DFT results

formula, symmetry, functional, shortest Cl–X distance (X in the first shell) [Å], distance from Cl to its farthest first-shell neighbor [Å]
Rb2Au2I5Cl, Cm, r2SCAN, 2.329, 2.329